Calculated properties

Task: estimate the PBE with spin-orbit coupling result for As$_{2}$CaIn$_{2}$ (space group R-3m).
Answer: GGA-PBE inversion energy Δ$_{inv}$ (negative for inverted band order) -0.29 eV

Task: estimate the PBE with spin-orbit coupling result for tetradymite-type Bi2Te2Se (space group R-3m).
Answer: GGA-PBE inversion energy Δ$_{inv}$ (negative for inverted band order) -0.39 eV